First-principles data

[RPBE + dilute-defect thermodynamics with r2SCAN vibrations] Al₂Sc (space group Fd3̄m, No. 227), scandium antisite on the aluminum site paired with aluminum interstitial, most stable of the geometries considered (remark: not checked against measurements): log10 ceq (per lattice site) at 400 °C, stoichiometric composition = -28.0, base-10 logarithm of the equilibrium number of defects per lattice site at 400 °C in off-stoichiometric material with 0.2 at.% excess aluminum = -32.3, base-10 logarithm of the equilibrium number of defects per lattice site at 400 °C in off-stoichiometric material with 0.2 at.% excess scandium = -23.6